First-principles data

monoclinic InScSi₂O₇ (C2, monoclinic), (010) plane strained biaxially by -2%; r2SCAN+rVV10; electron effective mass m* 0.54 m0
Sr2HfTiO6 (Amm2), +1.5% biaxial strain in the (001) plane; BLYP+U (remark: doubtful); electron effective mass m* 1.83 m0
SnSi4Ge5 (I-4); DFT (LDA) (remark: doubtful); electron effective mass m* 0.26 m0
tetragonal Au₂BaO₄ (I4₁/a, tetragonal); DFT-PBEsol; electron effective mass m* 2.43 m0